First-principles data

At the r²SCAN-D4/SMD//B3LYP-D4 with no outer waters level, the aqueous conversion of [Fe(C4H3O6)(H2O)3] (octahedral, sextet, ligand bound by 1 alcohol O and 2 carboxyl O, protonated at alcohol O) to [Fe(C4H4O6)(OH)(H2O)2] (octahedral, sextet, ligand bound by 1 alcohol OH and 2 carboxyl O, protonated at alcohol O and coordinated alcohol O) (balanced by liquid water; ligand, in any protonation state: L-tartrate) (remark: not checked against measurements) shows a Gibbs energy change under standard-state conditions at 25 °C of 13.6 kJ mol⁻¹.
According to LC-ωPBE-D3(BJ)/SMD//B3LYP-D4 with no outer waters, the aqueous conversion of [Al(C5H7O2)(OH)(H2O)3]⁺ (octahedral, singlet, ligand bound by 2 carbonyl O) to [Al(C5H7O2)(OH)(H2O)2]⁺ (trigonal bipyramidal, singlet, ligand bound by 2 carbonyl O) (balanced by liquid water; ligand, in any protonation state: acetylacetonate) (remark: not checked against measurements) has a Gibbs energy change under standard-state conditions at 25 °C of 7.9 kJ mol⁻¹.
At the PBE0-D3(BJ)/SMD//B3LYP-D4 with no outer waters level, the aqueous conversion of [Y(OH)4(H2O)2]⁻ (distorted octahedral, singlet) to [Y(OH)4(H2O)]⁻ (trigonal bipyramidal, singlet) (liquid water as the balancing species) (remark: not checked against measurements) shows a Gibbs energy change under standard-state conditions at 25 °C of -10.8 kJ mol⁻¹.
At the ωB97M-V/SMD//B3LYP-D4 with no outer waters level, the aqueous conversion of [Sr(OH)2(H2O)6] (distorted square antiprismatic, singlet) to [Sr(OH)2(H2O)4] (trigonal prismatic, singlet) (liquid water as the balancing species) (remark: not checked against measurements) shows a Gibbs energy change under standard-state conditions at 25 °C of 11.9 kJ mol⁻¹.
According to ωB97M-V/SMD//B3LYP-D4 with no outer waters, the aqueous conversion of [Fe(NH3)5(H2O)]³⁺ (octahedral, doublet) to [Fe(NH3)5(H2O)]³⁺ (octahedral, sextet) (remark: not checked against measurements) has a Gibbs energy change under standard-state conditions at 25 °C of -6.8 kJ mol⁻¹.
According to r²SCAN-D4/SMD//B3LYP-D4 with no outer waters, the aqueous conversion of [In(C4H5NO4)(H2O)3]⁺ (octahedral, singlet, ligand bound by 1 amine N and 2 carboxyl O) to [In(C4H5NO4)(H2O)4]⁺ (capped trigonal prismatic, singlet, ligand bound by 1 amine N and 2 carboxyl O) (balanced by liquid water; ligand, in any protonation state: L-aspartate) (remark: not checked against measurements) has a Gibbs energy change under standard-state conditions at 25 °C of 10.1 kJ mol⁻¹.
According to ωB97M-V/SMD//B3LYP-D4 with no outer waters, the aqueous conversion of [Cu(H2PO4)2(H2O)4] (octahedral, doublet, ligand bound by 2 phosphoryl O, protonated at phosphoryl O ×4) to [Cu(H2PO4)2(H2O)3] (square pyramidal, doublet, ligand bound by 2 phosphoryl O, protonated at phosphoryl O ×4) (balanced by liquid water; ligand, in any protonation state: phosphate) (remark: not checked against measurements) has a Gibbs energy change under standard-state conditions at 25 °C of -3.3 kJ mol⁻¹.
According to ωB97M-V/SMD//B3LYP-D4 with no outer waters, the aqueous conversion of [Zn(HO2)(OH)(H2O)3] (distorted trigonal bipyramidal, singlet, ligand bound by 1 O, protonated at O) to [Zn(H2O2)(OH)2(H2O)] (tetrahedral, singlet, ligand bound by 1 OH, protonated at O and coordinated O) (balanced by liquid water; ligand, in any protonation state: peroxide) (remark: not checked against measurements) has a Gibbs energy change under standard-state conditions at 25 °C of 4.5 kJ mol⁻¹.
At the r²SCAN-D4/SMD//B3LYP-D4 with no outer waters level, the aqueous conversion of [Ni(NO3)2(H2O)4] (octahedral, triplet, ligand bound by 2 O) to [Ni(NO3)2(H2O)2] (octahedral, triplet, ligand bound by 4 O) (balanced by liquid water; ligand, in any protonation state: nitrate) (remark: not checked against measurements) shows a Gibbs energy change under standard-state conditions at 25 °C of 10.6 kJ mol⁻¹.
According to ωB97M-V/SMD//B3LYP-D4 with no outer waters, the aqueous conversion of [Co(NH3)(OH)(H2O)4]⁺ (octahedral, quartet) to [Co(NH3)(OH)(H2O)2]⁺ (tetrahedral, quartet) (liquid water as the balancing species) (remark: not checked against measurements; a structure keeps a stray imaginary mode) has a Gibbs energy change under standard-state conditions at 25 °C of 5.0 kJ mol⁻¹.
According to ωB97M-V/SMD//B3LYP-D4 with no outer waters, the aqueous conversion of [Co(C4H4NO2)(H2O)5]⁺ (octahedral, quartet, ligand bound by 1 amide N) to [Co(C4H4NO2)(H2O)4]⁺ (trigonal bipyramidal, quartet, ligand bound by 1 amide N) (balanced by liquid water; ligand, in any protonation state: succinimidate) (remark: not checked against measurements) has a Gibbs energy change under standard-state conditions at 25 °C of 19.5 kJ mol⁻¹.
At the ωB97M-V/SMD//B3LYP-D4 with no outer waters level, the aqueous conversion of [SnF2(H2O)] (distorted trigonal pyramidal, singlet) to [SnF2(H2O)2] (seesaw, singlet) (liquid water as the balancing species) (remark: not checked against measurements) shows a Gibbs energy change under standard-state conditions at 25 °C of 3.4 kJ mol⁻¹.
At the LC-ωPBE-D3(BJ)/SMD//B3LYP-D4 with no outer waters level, the aqueous conversion of [Ga(C2H8N2)(OH)(H2O)3]²⁺ (octahedral, singlet, ligand bound by 2 amine N) to [Ga(C2H8N2)(OH)(H2O)2]²⁺ (trigonal bipyramidal, singlet, ligand bound by 2 amine N) (balanced by liquid water; ligand, in any protonation state: ethylenediamine) (remark: not checked against measurements) shows a Gibbs energy change under standard-state conditions at 25 °C of 8.2 kJ mol⁻¹.
At the PBE0-D3(BJ)/SMD//B3LYP-D4 with no outer waters level, the aqueous conversion of [Cu(C4H5NO4)(H2O)]⁻ (distorted T-shaped, singlet, ligand bound by 1 amine N and 1 carboxyl O) to [Cu(C4H5NO4)]⁻ (T-shaped, singlet, ligand bound by 1 amine N and 2 carboxyl O) (balanced by liquid water; ligand, in any protonation state: iminodiacetate) (remark: not checked against measurements) shows a Gibbs energy change under standard-state conditions at 25 °C of -0.1 kJ mol⁻¹.
According to r²SCAN-D4/SMD//B3LYP-D4 with no outer waters, the aqueous conversion of [Cu(OH)2(H2O)3] (square pyramidal, doublet) to [Cu(OH)2(H2O)2] (square planar, doublet) (liquid water as the balancing species) (remark: not checked against measurements) has a Gibbs energy change under standard-state conditions at 25 °C of -0.1 kJ mol⁻¹.
At the ωB97M-V/SMD//B3LYP-D4 with no outer waters level, the aqueous conversion of [Ag(CN)(H2O)2] (distorted T-shaped, singlet, ligand bound by 1 C) to [Ag(CN)(H2O)] (linear, singlet, ligand bound by 1 C) (balanced by liquid water; ligand, in any protonation state: cyanide) (remark: not checked against measurements) shows a Gibbs energy change under standard-state conditions at 25 °C of -4.9 kJ mol⁻¹.